compound; symmetry; case; functional; remark; result
4H-carborundum; P63mc; O on the C site complexed with Ge on the Si site, 4H polytype, charge +1, spin 1/2, on the hexagonal site of C and the quasi-cubic site of Si, about Cs symmetry, nucleus: Si with 4 C at 1.87 to 1.89 Å, 2.96 Å from the atom with the most spin, mean of 2 alike; PBEsol on HSE06 geometries; -; net spin on the atom (in its Voronoi cell) 0.025 electrons
transition state of the gas-phase ligand exchange Ti(N(CH3)2)4 + SiH(CH3)3 → TiH(N(CH3)2)3 + Si(CH3)3(N(CH3)2); -; singlet pathway; ωB97X-D3(BJ); -; "magnitude of the imaginary frequency 49 cm-1; Ti-Si distance (additional bond between the two reactants) 2.94 Å; Ti-Si Mayer bond order (additional bond between the two reactants) 0.15; total Hirshfeld charge on the first reactant's atoms 0.11 e"
ferroelectric Pca2_1 Hf0.5Zr0.5O2(001) film sandwiched between Ti-terminated TiN(111) electrodes under short-circuit conditions; -; 8 cation planes thick, ordered alloy, rock-salt TiN strained to fit the film, abrupt single-domain model, polarization counted from cubic fluorite, with Sc in place of all the outermost cations and 1/2 O removed for each outermost cation at its top interface, polarized toward the top interface; LDA on r²SCAN+rVV10 geometries; "not checked against measurements; a band edge may be pinned at the Fermi level; electrons in the film probably pin an interface's barrier; the film became distorted at an interface; the reference film became distorted at an interface"; shift of the top interface's electron barrier from the stoichiometric interface's -0.01 eV
TaC; Fm-3m; free-standing 2.97 nm thick (111) film, 23 atomic layers, both faces Ta-terminated; RPBE on rescaled r²SCAN geometries; -; density of states at the Fermi level 0.364 states/(eV atom)